First-principles data

[PBEsol on HSE06 geometries] m-HfO2, lithium–barium defect pair (Li_i–Ba_Hf), charge 0, spin 1/2, about C1 symmetry, nucleus: Hf with 7 O at 2.02 to 2.22 Å, 2.17 Å from the atom with the most spin (remark: this charge is never the stable one; the isotropic part lacks core polarization): isotropic ¹⁷⁷Hf hyperfine coupling a = -9.67 MHz, axial ¹⁷⁷Hf hyperfine coupling b (A∥ = a + 2b) = -0.45 MHz